First-principles data

According to derived from a calculation of effective masses (r²SCAN on HSE06+D3's structure, without spin-orbit coupling), Hg3Se2Br2 (Pmc2_1) has a mean hole mass within the layers in r2SCAN of 0.32 mₑ. At the derived from a calculation of effective masses (r²SCAN on HSE06+D3's structure, without spin-orbit coupling) level, Cd2P2Se6 (R-3) shows a mean hole mass within the layers in r2SCAN of 0.71 mₑ. At the derived from a calculation of effective masses (r²SCAN on HSE06+D3's structure, without spin-orbit coupling) level, Si5H3Cl (P3) shows a mean hole mass within the layers in r2SCAN of 0.49 mₑ. At the derived from a calculation of effective masses (r²SCAN on HSE06+D3's structure, without spin-orbit coupling) level, SiSbH (Cmc2_1) shows a mean hole mass within the layers in r2SCAN of 0.38 mₑ. According to derived from a calculation of effective masses (r²SCAN on HSE06+D3's structure, without spin-orbit coupling), tetragonal BiOI (P4/nmm) has a mean hole mass within the layers in r2SCAN of 0.60 mₑ. According to derived from a calculation of effective masses (r²SCAN on HSE06+D3's structure, without spin-orbit coupling), Si2H (R-3m) has a mean hole mass within the layers in r2SCAN of 0.42 mₑ. At the derived from a calculation of effective masses (r²SCAN on HSE06+D3's structure, without spin-orbit coupling) level, Hf2CuSe4Br (P-3m1) shows a mean hole mass within the layers in r2SCAN of 3.77 mₑ. According to derived from a calculation of effective masses (r²SCAN on HSE06+D3's structure, without spin-orbit coupling), CuTe2I (P1) has a mean hole mass within the layers in r2SCAN of 0.79 mₑ.